According to r2SCAN+SOC, the (100) face of SrScIn (P4/nmm, no. 129) (slab thickness = 12.3 Å) has a surface energy of 0.93 J/m².
At the DFT-HSE06 level, a substitutional arsenic impurity at the sulfur site (site 2 of 6) in Cd<sub>7</sub>S<sub>6</sub>Se (R3m, no. 160) (1/18 substitution) shows a theoretical widest gap near the Fermi level of 1.554 eV and a theoretical gap between filled and empty levels of 0.000 eV.